{"formula": "BiMn2NiO6", "sg": "Cmcm", "xc": "PBE+U", "net magnetic moment [μB per atom]": 0.50}
{"formula": "Ga4PAs3", "sg": "Pc", "xc": "DFT-PBEsol", "volume [Å³ per atom]": 22.0}
{"formula": "O4TaTi", "sg": "Pmn21", "xc": "DFT-PBE", "net magnetic moment [μB per atom]": 0.08}
{"formula": "NbO5Ta", "sg": "P1", "case": "P1 ordered phase, 67% dissimilar pairs", "xc": "DFT-PBEsol", "remark": "doubtful: the cells may differ in a second way, such as a distortion that only some of them made, so their differences needn't come from the stated change", "density [g/cm³]": 6.069, "mean distance to the nearest neighbour [Å]": 1.884}
{"formula": "CGe5Si3Ta3", "sg": "P3m1", "xc": "DFT-PBEsol", "volume [Å³ per atom]": 19.6}
{"formula": "K2NiF4-type dipotassium manganese tetrafluoride", "xc": "DFT (LDA)", "calculated band gap [eV]": 0.96}
{"formula": "CdCuO2", "sg": "Pmc21", "xc": "DFT-PBE", "net magnetic moment [μB per atom]": 0.25}
{"formula": "GeSi2Sn", "sg": "P-4m2", "case": "(001) biaxial strain, ε = -2%", "xc": "DFT (LDA)", "remark": "without LO-TO splitting", "highest zone-center phonon frequency [cm⁻¹]": 393}
{"formula": "tetrafluorosilane", "sg": "I4/mmm", "case": "under 2 GPa pressure", "xc": "RPBE+D3", "calculated smallest direct gap [eV]": 6.971}
{"formula": "Ba2Ge4Ni5", "sg": "C2/m", "case": "(010) biaxial strain, ε = -0.8%", "xc": "PET-OMat-S (machine-learned potential)", "volume [Å³ per atom]": 19.2}
{"formula": "Ge2MnNi2", "sg": "Cmcm", "xc": "PET-OMat-S (machine-learned potential)", "volume [Å³ per atom]": 14.1}
{"formula": "monoclinic tungstic oxide", "sg": "P21/c", "case": "[100], [010] shear strain component = +3.6%", "xc": "DFT-PBE", "energy relative to the unstrained cell [meV/atom]": 3.429, "shear stress [GPa]": 2.161}
{"formula": "C4SSeTe2Tl8", "sg": "R3m", "case": "(11-20) biaxial strain, ε = -1%", "xc": "DFT-r2SCAN", "volume [Å³ per atom]": 25.4}
{"formula": "titanium orthosilicate", "sg": "F-43m", "case": "constrained to the SnSiO4 lattice", "xc": "DFT-PBEsol", "Poisson's ratio (Hill average)": 0.326, "longitudinal speed of sound in a polycrystal [km/s]": 8.436, "transverse speed of sound in a polycrystal [km/s]": 4.284, "elastic Debye temperature [K]": 507.0}
{"formula": "Al2MoTi", "sg": "Pmmm", "xc": "DFT-PBEsol", "volume [Å³ per atom]": 15.2}
{"formula": "titania", "sg": "P3221", "expt.": "TiO2 (phase not stated): bulk modulus 208 GPa", "xc": "DFT-PBE", "bulk modulus [GPa]": 73}
{"formula": "ZnGeAs2", "sg": "R3m", "case": "+5.4% shear strain between [1-100] and [0001]", "expt.": "unstrained ZnGeAs2 (chalcopyrite, I-42d): band gap 1.16 eV", "xc": "DFT-PBE", "calculated band gap [eV]": 0.00}
{"formula": "CoNi2Ru", "sg": "R-3m", "xc": "DFT-PBEsol", "volume [Å³ per atom]": 11.3}
{"formula": "CHf4P5Zr2", "sg": "Cm", "xc": "DFT-PBEsol", "volume [Å³ per atom]": 16.7}
{"formula": "Ca2O6SnZr", "sg": "Fm-3m", "case": "under 5 GPa pressure", "xc": "rigid-ion Morse (force field)", "remark": "without LO-TO splitting", "highest zone-center phonon frequency [cm⁻¹]": 1038}
{"formula": "Li3Na3P2", "sg": "P3m1", "xc": "revPBE", "remark": "doubtful: it includes the strain energy of another functional's geometry", "formation energy [eV per atom]": -0.43}
{"formula": "Mo2W", "sg": "Fmmm", "case": "(001)-plane biaxial strain: +1.5%, cell clamped out of plane", "xc": "DFT-PBE", "mean distance to the nearest neighbour [Å]": 2.759, "shortest distance from W to its first shell of neighbours [Å]": 2.762, "longest distance from W to its first shell of neighbours [Å]": 2.786}
{"formula": "Se5TaV", "sg": "I4mm", "xc": "DFT-PBE", "density of states within about 0.2 eV of the Fermi level [states/eV per atom]": 0.688}
{"formula": "NSiV2", "sg": "P4/mmm", "xc": "PET-OMat-S (machine-learned potential)", "remark": "not the ground state", "lowest optical phonon at the zone centre (negative if imaginary) [cm⁻¹]": -293.4}
{"formula": "Cd2Zn3O5", "sg": "R3m", "case": "-1.5% biaxial strain in the (10-10) plane", "xc": "CHGNet 0.3.0+D3(BJ) (machine-learned potential)", "energy relative to the unstrained cell [meV/atom]": 2.594, "mean in-plane stress, positive in tension [GPa]": -1.967}
{"formula": "nickel dibromide", "sg": "P-3m1", "case": "under 3 GPa pressure", "expt.": "NiBr2 (R-3m) at ambient pressure: bulk modulus 26.8 GPa", "xc": "rVV10", "bulk modulus [GPa]": 51}
{"formula": "CN2Nb2W", "sg": "P3m1", "case": "ε = +1.6% along [0001], all other strain components zero", "xc": "DFT-PBE", "density of states within about 0.2 eV of the Fermi level [states/eV per atom]": 0.163, "energy relative to the unstrained cell [meV/atom]": 6.250, "uniaxial stress, positive in tension [GPa]": 11.85}
{"formula": "HfO8SiZr2", "sg": "C2/m", "xc": "HSE06@PBE", "calculated smallest direct gap [eV]": 4.413}
{"formula": "F2HLi", "sg": "R-3m", "case": "(0001) biaxial strain, ε = -1%", "xc": "DFT-PBE", "static dielectric constant": 9.1}
{"formula": "Cr2FeTe4", "sg": "Fd-3m", "xc": "DFT-r2SCAN", "density [g/cm³]": 6.087, "mean distance to the nearest neighbour [Å]": 2.655, "lattice constant a [Å]": 11.35, "mean distance from the Te site to its 4 nearest neighbours [Å]": 2.716}
{"formula": "AgLiMn2O4", "sg": "Pmm2", "xc": "DFT-PBEsol", "net magnetic moment [μB per atom]": 0.97}
{"formula": "CGe4PbSi4", "sg": "Imm2", "xc": "DFT-PBE", "formation energy [eV per atom]": 0.32}